First-principles data

Calculations on an In atom (bonded to 5 O at 2.03 to 2.22 Å) in amorphous InGaZnO4 (defect-free, quenched sample 1) with r²SCAN with semicore states (remark: such values missed their lab check, which had only other elements; a learned potential made the glass) yield a ¹¹⁵In quadrupolar coupling constant C_Q of 204 MHz.